Crystal; Case; Theory; Remark; Result
coherently strained Pd film on bare cubic TaN(100); -; rev-vdW-DF2; "the same calculation in r2SCAN+rVV10 missed its lab check on wetting; a layer relaxed to another structure in this method; includes a change of the substrate itself; a form with a torn or sheared substrate is lower; a soft, vacancy-free slab, unlike the real crystal; the slab's layers can slide, which moves energies by 0.2 eV"; formation energy per atom of monolayer 3 relative to the unstrained bulk metal 0.08 eV
the gas-phase dissociative ionization e⁻ + ScI → Sc⁺ + I + 2 e⁻; -; r2SCAN-D4//ωB97X-D3(BJ); "not checked against measurements; includes a large, rough spin-orbit shift; a ground state's spin is unsure; an electronic state is unsure"; thermochemical reaction threshold ΔE(0 K) 9.68 eV
N on O's site in amorphous In-Ga oxide (In:Ga = 2:1); at an O site originally bonded to In at 2.12 Å, In at 2.15 Å, In at 2.24 Å, In at 2.26 Å; DD-PBE0; "a learned potential made the glass; not checked against measurements, and a related check on crystals missed; a single hole may be bound too weakly; one site in one model"; "charge-state transition level (+/0) under the CBM 0.44 eV; charge-state transition level (0/-) under the CBM 0.93 eV; charge-state transition level (+/0) referenced to the VBM 2.72 eV; charge-state transition level (0/-) referenced to the VBM 2.22 eV"
attack by two HF(aq) on the SiN_x model cluster SiF₃-N(SiH₃)₂ with rupture of the Si–N bond; associative mechanism, 3 additional explicit waters, preformed etchant complex at 1 mol/L; ωB97M-V/SMD//B3LYP-D4; this method missed its lab check; "reactant-complex free energy at 25 °C, referenced to the free reactants 28.2 kJ/mol; free energy of TS1 with respect to the isolated reactants at 25 °C (Si–F formation with 2 H transfers) 39.4 kJ/mol; Gibbs energy change from the separated reactants to the first intermediate (adduct) at 25 °C 7.8 kJ/mol; G_rel of the 2nd TS (H transfer, 25 °C, reference: reactants at infinite separation) 22.3 kJ/mol; G(INT2, adduct) − G(separated reactants) at 25 °C 7.8 kJ/mol; ΔG‡ for Si-O bond formation via TS3 measured from the separated reactants at 25 °C 16.7 kJ/mol"